Calculations on Pd3Ge (Pm-3m) with DFT (r2SCAN) yield a DOS(E_F) of 0.25 per eV per atom.

With DFT (r2SCAN), we obtain for WMoBe₄ (P-3m1) a DOS(E_F) of 0.30 per eV per atom.

With DFT (r2SCAN), we obtain for Sc5RuGa4 (P4/mmm) a DOS(E_F) of 0.39 per eV per atom.

Calculations on SrAg₄Au₂ (Cmmm) with DFT (r2SCAN) yield a DOS(E_F) of 0.31 per eV per atom.

With DFT (r2SCAN), we obtain for Ti₅FeSb₃ (P6₃/mcm) a DOS(E_F) of 0.70 per eV per atom.

With DFT (r2SCAN), we obtain for Co₂Pd (Pnma) a DOS(E_F) of 0.58 per eV per atom.

Calculations on CrRhTe₄ (P2/m) with r2SCAN+rVV10 yield a DOS(E_F) of 0.49 per eV per atom.

Calculations on Y₂CrB₆ (Pbam) with DFT (r2SCAN) yield a DOS(E_F) of 0.23 per eV per atom.

Calculations on LaGaAl₂ (Ama2) with DFT (r2SCAN) yield a DOS(E_F) of 0.32 per eV per atom.

Calculations on EuSn₂P₂ (R-3m) with r2SCAN+rVV10 yield a DOS(E_F) of 0.11 per eV per atom.

Calculations on Pt₁₃Zn₃ (Amm2) with DFT (r2SCAN) yield a DOS(E_F) of 0.93 per eV per atom.

With r2SCAN+rVV10, we obtain for BaAlAs2 (Immm) a DOS(E_F) of 0.25 per eV per atom.

With DFT (r2SCAN), we obtain for VMoMn₄ (C2) a DOS(E_F) of 0.76 per eV per atom.

With r2SCAN+rVV10, we obtain for Ba5SnCl5 (C2/m) a DOS(E_F) of 0.29 per eV per atom.

Calculations on YPd7P2 (I4/mmm) with DFT (r2SCAN) yield a DOS(E_F) of 0.44 per eV per atom.

With r2SCAN+U, we obtain for NiPt12O16 (P-1) a DOS(E_F) of 0.33 per eV per atom.